DFT results

Compound  System  Method  Remark  E<sub>B</sub>(Co 2p3/2) − E<sub>B</sub>(substrate Co 2p3/2) [eV]
clean (0001) surface of cobalt  surface Co atom (bonded to 9 Co, and to C and N of the adsorbate; 0.1 Å below the adsorbate-free surface's top heavy atom) beside intact adsorbed benzotriazole, adsorption density 1.19 nm⁻²  RPBE ΔSCF on r2SCAN+rVV10 geometries  its lab check passed, but had no case like this; about the mean of a spin-split line  -0.24